aqueous [Ca(C2HO4)(H2O)6]⁺, dodecahedral, singlet, ligand bound by 2 carboxyl O, protonated at carboxyl O; ligand, in any protonation state: oxalate by ωB97M-V/SMD//B3LYP-D4 with no outer waters => IAO charge on Ca 1.75 e, intrinsic atomic orbital charge on the oxalate ligand -0.92 e, mean IAO charge of the aqua ligands 0.03 e, highest IAO charge on any H atom 0.435 e